First-principles data

At the harmonic transition-state theory on RPBE//rev-vdW-DF2 level, Cl loss from SiCl2OC(CH3)(CHC(CH3)(O))* to form SiClOC(CH3)(CHC(CH3)(O))* + Cl* on IrSi(011) (Si-terminated, axis convention b < a < c) shows a log10 k_fwd (s⁻¹) at 200 °C of 10.4, a log10 k_fwd (s⁻¹) at 300 °C of 10.8, a log10 k_fwd (s⁻¹) at 400 °C of 11.1 and a log10 of the reverse reaction rate per site in s⁻¹ at unit coverages and 300 °C of 1.6.
According to harmonic transition-state theory on r2SCAN+rVV10//rev-vdW-DF2, OH* dissociation to H* and O* on the Cu(111) surface (remark: the same calculation in rev-vdW-DF2 missed its lab check on barriers) has a log10 k_fwd (s⁻¹) at 200 °C of -3.5, a log10 k_fwd (s⁻¹) at 300 °C of -0.6, a log10 k_fwd (s⁻¹) at 400 °C of 1.4 and a log10 of the reverse reaction rate per site in s⁻¹ at unit coverages and 300 °C of 3.4.
According to harmonic transition-state theory on RPBE//rev-vdW-DF2, CH3CHCH2_ads → CH3CHCH_ads + H_ads on silicon-terminated NiSi2(111) has a log10 k_fwd (s⁻¹) at 200 °C of -0.9, a log10 k_fwd (s⁻¹) at 300 °C of 1.6, a log10 k_fwd (s⁻¹) at 400 °C of 3.3, a log10 of the reverse reaction rate per site in s⁻¹ at unit coverages and 300 °C of 0.0 and a log10 of the reactive sticking probability at 300 °C of -14.0.
At the harmonic transition-state theory on optB88-vdW//rev-vdW-DF2 level, the reaction of adsorbed cyclo[C(CH)CHCHCHCH] with adsorbed O to adsorbed cyclo[C(C)CHCHCHCH] and OH on Ir(111) (remark: the same calculation in rev-vdW-DF2 missed its lab check on barriers) shows a log10 k_fwd (s⁻¹ per site, unit coverages) at 200 °C of -0.2, a log10 k_fwd (s⁻¹ per site, unit coverages) at 300 °C of 2.2, a log10 k_fwd (s⁻¹ per site, unit coverages) at 400 °C of 3.9 and a log10 of the reverse reaction rate per site in s⁻¹ at unit coverages and 300 °C of 4.8.
At the harmonic transition-state theory on optB88-vdW//rev-vdW-DF2 level, the surface reaction CH3OH* + O* ⟶ CH3O* + OH* on the Ru(0001) slab (remark: the same calculation in rev-vdW-DF2 missed its lab check on barriers) shows a log10 k_fwd (s⁻¹ per site, unit coverages) at 200 °C of 8.6, a log10 k_fwd (s⁻¹ per site, unit coverages) at 300 °C of 9.3, a log10 k_fwd (s⁻¹ per site, unit coverages) at 400 °C of 9.7 and a log10 of the reverse reaction rate per site in s⁻¹ at unit coverages and 300 °C of 9.8.
At the harmonic transition-state theory on RPBE//rev-vdW-DF2 level, the AlH(CH3)2Br* + TaBr4* → Ta(CH3)Br4* + AlH(CH3)Br* step on the (110) surface of Al3Ta with Al termination (remark: a lower path, on which other bonds change too, may exist; only an estimate, as no saddle converged) shows a log10 k_fwd (s⁻¹ per site, unit coverages) at 200 °C of -16.6, a log10 k_fwd (s⁻¹ per site, unit coverages) at 300 °C of -11.7, a log10 k_fwd (s⁻¹ per site, unit coverages) at 400 °C of -8.3 and a log10 of the reverse reaction rate per site in s⁻¹ at unit coverages and 300 °C of -4.3.
According to harmonic transition-state theory on RPBE//rev-vdW-DF2, the formation of NH2* and OH* from NH3* and O* on Si-terminated MoSi2(10-11) (hexagonal phase) (remark: a lower minimum lies just before the saddle) has a log10 k_fwd (s⁻¹ per site, unit coverages) at 200 °C of 11.8, a log10 k_fwd (s⁻¹ per site, unit coverages) at 300 °C of 11.9 and a log10 k_fwd (s⁻¹ per site, unit coverages) at 400 °C of 11.9.
At the harmonic transition-state theory on r2SCAN+rVV10//rev-vdW-DF2 level, the surface reaction Ta(CH3O)2* → Ta(CH3O)* + CH3O* on the N termination of ε-phase TaN(10-11) (remark: the same calculation in rev-vdW-DF2 missed its lab check on barriers) shows a log10 k_fwd (s⁻¹) at 200 °C of 3.8, a log10 k_fwd (s⁻¹) at 300 °C of 5.4, a log10 k_fwd (s⁻¹) at 400 °C of 6.6 and a log10 of the reverse reaction rate per site in s⁻¹ at unit coverages and 300 °C of 5.2.
According to harmonic transition-state theory on RPBE//rev-vdW-DF2, CH3C(N)NC(ads) → CH3CN(ads) + CN(ads) on mixed-terminated (Al/Co) CoAl(110) (remark: the program warned about an electronic state) has a log10 k_fwd (s⁻¹) at 200 °C of 2.1, a log10 k_fwd (s⁻¹) at 300 °C of 4.0 and a log10 k_fwd (s⁻¹) at 400 °C of 5.3.
At the harmonic transition-state theory on r2SCAN+rVV10//rev-vdW-DF2 level, the reaction (EtCp)* → cyclo[C(CHCH3)CHCHCHCH]* + H* on Ru/Si-terminated CsCl-type RuSi(110) (remark: the same calculation in rev-vdW-DF2 missed its lab check on barriers) shows a log10 k_fwd (s⁻¹) at 200 °C of 8.3, a log10 k_fwd (s⁻¹) at 300 °C of 9.2, a log10 k_fwd (s⁻¹) at 400 °C of 9.9 and a log10 of the reverse reaction rate per site in s⁻¹ at unit coverages and 300 °C of 10.0.
At the harmonic transition-state theory on RPBE//rev-vdW-DF2 level, the reaction Al(CH3)I2* → Al(CH3)I* + I* on Al/Sc-terminated Al3Sc(111) shows a log10 k_fwd (s⁻¹) at 200 °C of 12.1, a log10 k_fwd (s⁻¹) at 300 °C of 12.2, a log10 k_fwd (s⁻¹) at 400 °C of 12.2, a log10 of the reverse reaction rate per site in s⁻¹ at unit coverages and 300 °C of 10.2 and a log10 of the reactive sticking probability at 300 °C of 0.0.
According to harmonic transition-state theory on rev-vdW-DF2, the reaction HfCp(NH)* → HfCpN* + H* on Hf/N-terminated HfN(100) (remark: this method missed its lab check on barriers; the program warned about an electronic state; the barrier may be too low, as DFT didn't follow the whole path) has a log10 k_fwd (s⁻¹) at 200 °C of 2.8, a log10 k_fwd (s⁻¹) at 300 °C of 4.5, a log10 k_fwd (s⁻¹) at 400 °C of 5.7 and a log10 of the reverse reaction rate per site in s⁻¹ at unit coverages and 300 °C of 8.4.
According to harmonic transition-state theory on rev-vdW-DF2, CH3CCH* dissociation to CH3C* + CH* on Si-terminated TiSi2 (C54) (111) (remark: this method missed its lab check on barriers) has a log10 k_fwd (s⁻¹) at 200 °C of 0.3, a log10 k_fwd (s⁻¹) at 300 °C of 2.5, a log10 k_fwd (s⁻¹) at 400 °C of 4.1, a log10 of the reverse reaction rate per site in s⁻¹ at unit coverages and 300 °C of 5.8 and a log10 of the reactive sticking probability at 300 °C of 0.0.
At the harmonic transition-state theory on RPBE//rev-vdW-DF2 level, Ti(NH3)Cl3(ads) → TiCl3(ads) + NH3(ads) on mixed-terminated (N/Ti) TiN(100) shows a log10 k_fwd (s⁻¹) at 200 °C of 9.0, a log10 k_fwd (s⁻¹) at 300 °C of 9.9 and a log10 k_fwd (s⁻¹) at 400 °C of 10.6.
According to harmonic transition-state theory on r2SCAN+rVV10//rev-vdW-DF2, the reaction SiHCl3* → SiCl3* + H* on Co/Si-terminated CoSi(100) precovered with 7.7 O per nm² (1.17 nm² cell) (remark: the same calculation in rev-vdW-DF2 missed its lab check on clean surfaces' barriers; the surface itself rearranges; the energy of spin polarization is rev-vdW-DF2's; the layer rearranges into a lower form than its reference; an adsorbed state may be short-lived; it may split as it lands; the layer has a lower arrangement that the search missed; counts from the reactant's rearranged layer; the barrier may be too low, as DFT didn't follow the whole path; the slab's lower magnetic state isn't used) has a log10 k_fwd (s⁻¹) at 200 °C of 10.0, a log10 k_fwd (s⁻¹) at 300 °C of 10.4 and a log10 k_fwd (s⁻¹) at 400 °C of 10.7.
According to harmonic transition-state theory on r2SCAN+rVV10//rev-vdW-DF2, the reaction H2* → 2 H* on Co/Si-terminated CoSi2(110) (remark: the same calculation in rev-vdW-DF2 missed its lab check on barriers) has a log10 k_fwd (s⁻¹) at 200 °C of 12.2, a log10 k_fwd (s⁻¹) at 300 °C of 12.5, a log10 k_fwd (s⁻¹) at 400 °C of 12.7, a log10 of the reverse reaction rate per site in s⁻¹ at unit coverages and 300 °C of 10.1 and a log10 of the reactive sticking probability at 300 °C of 0.0.
According to harmonic transition-state theory on r2SCAN+rVV10//rev-vdW-DF2, the reaction CH2CHN* → CHCHN* + H* on Al/Ni-terminated NiAl(110) (remark: the same calculation in rev-vdW-DF2 missed its lab check on barriers) has a log10 k_fwd (s⁻¹) at 200 °C of 7.2, a log10 k_fwd (s⁻¹) at 300 °C of 8.2, a log10 k_fwd (s⁻¹) at 400 °C of 8.9 and a log10 of the reverse reaction rate per site in s⁻¹ at unit coverages and 300 °C of 7.8.
At the harmonic transition-state theory on optB88-vdW//rev-vdW-DF2 level, the reaction PH3* → PH2* + H* on Al-terminated θ-CuAl2(001) (remark: the same calculation in rev-vdW-DF2 missed its lab check on barriers) shows a log10 k_fwd (s⁻¹) at 200 °C of 7.2, a log10 k_fwd (s⁻¹) at 300 °C of 8.1, a log10 k_fwd (s⁻¹) at 400 °C of 8.7, a log10 of the reverse reaction rate per site in s⁻¹ at unit coverages and 300 °C of 4.0 and a log10 of the reactive sticking probability at 300 °C of -2.9.
According to harmonic transition-state theory on rev-vdW-DF2, BHF* → BH* + F* on Mo(321) (remark: this method missed its lab check on barriers) has a log10 k_fwd (s⁻¹) at 200 °C of 9.5, a log10 k_fwd (s⁻¹) at 300 °C of 10.1, a log10 k_fwd (s⁻¹) at 400 °C of 10.5 and a log10 of the reverse reaction rate per site in s⁻¹ at unit coverages and 300 °C of 2.8.
At the harmonic transition-state theory on rev-vdW-DF2 level, the dissociation step *CHCHO → *HCO + *CH on the (211) facet of Rh (remark: this method missed its lab check on barriers) shows a log10 k_fwd (s⁻¹) at 200 °C of 4.6, a log10 k_fwd (s⁻¹) at 300 °C of 6.0, a log10 k_fwd (s⁻¹) at 400 °C of 7.0 and a log10 of the reverse reaction rate per site in s⁻¹ at unit coverages and 300 °C of 1.4.
At the harmonic transition-state theory on optB88-vdW//rev-vdW-DF2 level, the dissociation step *Al(CH3)Cl → *AlCl + *CH3 on the (0001) facet of Co (remark: the same calculation in rev-vdW-DF2 missed its lab check on barriers; no saddle, as the path falls straight to the products) shows a log10 k_fwd (s⁻¹) at 200 °C of 8.7, a log10 k_fwd (s⁻¹) at 300 °C of 9.2, a log10 k_fwd (s⁻¹) at 400 °C of 9.5 and a log10 of the reverse reaction rate per site in s⁻¹ at unit coverages and 300 °C of 9.1.
According to harmonic transition-state theory on RPBE//rev-vdW-DF2, bond cleavage in Mo(NH2)I* yielding Mo(NH2)* and I* on the Mo/N-terminated (001) facet of β-phase Mo2N (remark: the program warned about an electronic state) has a log10 k_fwd (s⁻¹) at 200 °C of 8.1, a log10 k_fwd (s⁻¹) at 300 °C of 8.9 and a log10 k_fwd (s⁻¹) at 400 °C of 9.4.
At the harmonic transition-state theory on optB88-vdW//rev-vdW-DF2 level, scission of CH3CH* into CH2CH* and H* on Si-terminated MnP-type RhSi(011) (cell axes ordered b < a < c) (remark: the same calculation in rev-vdW-DF2 missed its lab check on barriers) shows a log10 k_fwd (s⁻¹) at 200 °C of 4.3, a log10 k_fwd (s⁻¹) at 300 °C of 5.8, a log10 k_fwd (s⁻¹) at 400 °C of 6.8 and a log10 of the reverse reaction rate per site in s⁻¹ at unit coverages and 300 °C of 5.2.
At the harmonic transition-state theory on rev-vdW-DF2 level, the surface reaction CCC(ads) → C2(ads) + C(ads) on Ni-terminated δ-Ni2Si(100) (indexed with b < a < c) (remark: this method missed its lab check on barriers; the surface itself rearranges) shows a log10 k_fwd (s⁻¹) at 200 °C of -1.8, a log10 k_fwd (s⁻¹) at 300 °C of 0.8, a log10 k_fwd (s⁻¹) at 400 °C of 2.6 and a log10 of the reverse reaction rate per site in s⁻¹ at unit coverages and 300 °C of 0.9.